DFT results

Crystal & Symmetry & System & Functional & Result \\
\hline
Rb2BiNbO6 & Fm-3m & - & G0W0@r²SCAN, with spin-orbit coupling where it matters, at 300 K & G0W0 electron density-of-states effective mass 0.54 mₑ \\
tetragonal ZnInGaGeAs₄ & #82 & - & G0W0@r²SCAN, with spin-orbit coupling where it matters, at 300 K & G0W0 electron density-of-states effective mass 0.05 mₑ \\
Li2TaNbO6 & R3 & - & G0W0@r²SCAN, with spin-orbit coupling where it matters, at 300 K & G0W0 electron density-of-states effective mass 4.04 mₑ \\
hexagonal KNbS₂ & #194 & - & G0W0@r²SCAN, with spin-orbit coupling where it matters, at 300 K & G0W0 electron density-of-states effective mass 3.57 mₑ \\
tetragonal TiSn₅O₁₂ & #113 & - & G0W0@r²SCAN, with spin-orbit coupling where it matters, at 300 K & G0W0 electron density-of-states effective mass 0.35 mₑ \\
TlBa2NbO6 & Fm-3m & - & G0W0@r²SCAN, with spin-orbit coupling where it matters, at 300 K & G0W0 electron density-of-states effective mass 0.66 mₑ \\
ThHf8Se18 & R-3m & start: r²SCAN, carriers: electrons & G0W0@r²SCAN, with spin-orbit coupling where it matters, at 300 K & G0W0 electron density-of-states effective mass 2.25 mₑ \\
1T-ZrSe2 & P-3m1 & - & G0W0@r²SCAN, with spin-orbit coupling where it matters, at 300 K & G0W0 electron density-of-states effective mass 1.67 mₑ \\
YTa3O6 & P-62m & start: r²SCAN, carriers: both & G0W0@r²SCAN, with spin-orbit coupling where it matters, at 300 K & G0W0 electron density-of-states effective mass 2.77 mₑ; G0W0 hole density-of-states effective mass 0.75 mₑ \\
rhombohedral HgTiO₃ & #148 & - & G0W0@r²SCAN, with spin-orbit coupling where it matters, at 300 K & G0W0 electron density-of-states effective mass 0.78 mₑ \\
triclinic YPSe₄ & #2 & - & G0W0@r²SCAN, with spin-orbit coupling where it matters, at 300 K & G0W0 electron density-of-states effective mass 1.39 mₑ \\
rhombohedral ZnPdO₃ & #161 & start: r²SCAN, carriers: electrons & G0W0@r²SCAN, with spin-orbit coupling where it matters, at 300 K & G0W0 electron density-of-states effective mass 2.96 mₑ \\
Na4CdP2 & P21/m & - & G0W0@r²SCAN, with spin-orbit coupling where it matters, at 300 K & G0W0 electron density-of-states effective mass 0.15 mₑ \\
rhombohedral Na₆LiSc₁₄As₇S₁₄ & #148 & start: r²SCAN, carriers: electrons & G0W0@r²SCAN, with spin-orbit coupling where it matters, at 300 K & G0W0 electron density-of-states effective mass 1.74 mₑ \\
ZrOS & P213 & - & G0W0@r²SCAN, with spin-orbit coupling where it matters, at 300 K & G0W0 electron density-of-states effective mass 3.19 mₑ \\
trigonal Ni₂Zr₃S₆ & #157 & start: r²SCAN, carriers: electrons & G0W0@r²SCAN, with spin-orbit coupling where it matters, at 300 K & G0W0 electron density-of-states effective mass 2.08 mₑ \\
hexagonal YNb₃S₆ & #182 & start: r²SCAN, carriers: electrons & G0W0@r²SCAN, with spin-orbit coupling where it matters, at 300 K & G0W0 electron density-of-states effective mass 1.35 mₑ \\
Ge2TeSe & R-3m & - & G0W0@r²SCAN, with spin-orbit coupling where it matters, at 300 K & G0W0 electron density-of-states effective mass 0.24 mₑ \\
Pd2HfS6 & R-3m & start: HSE06, carriers: electrons & G0W0@HSE06, with spin-orbit coupling where it matters, at 300 K & G0W0 electron density-of-states effective mass 2.14 mₑ \\
orthorhombic Hg₃GeTe₅ & #20 & start: r²SCAN, carriers: electrons & G0W0@r²SCAN, with spin-orbit coupling where it matters, at 300 K & G0W0 electron density-of-states effective mass 0.09 mₑ \\
CdGeS & Imm2 & start: r²SCAN, carriers: electrons & G0W0@r²SCAN, with spin-orbit coupling where it matters, at 300 K & G0W0 electron density-of-states effective mass 0.10 mₑ \\
monoclinic ZnIn₂Ga₂As₄Te & #8 & - & G0W0@r²SCAN, with spin-orbit coupling where it matters, at 300 K & G0W0 electron density-of-states effective mass 0.06 mₑ \\
rhombohedral ZrSnSe₃ & #148 & start: r²SCAN, carriers: electrons & G0W0@r²SCAN, with spin-orbit coupling where it matters, at 300 K & G0W0 electron density-of-states effective mass 2.41 mₑ \\
trigonal NiZrS₂ & #156 & start: HSE06, carriers: electrons & G0W0@HSE06, with spin-orbit coupling where it matters, at 300 K & G0W0 electron density-of-states effective mass 3.04 mₑ \\
triclinic HgGa₄As₄Te & #1 & start: r²SCAN, carriers: electrons & G0W0@r²SCAN, with spin-orbit coupling where it matters, at 300 K & G0W0 electron density-of-states effective mass 0.05 mₑ \\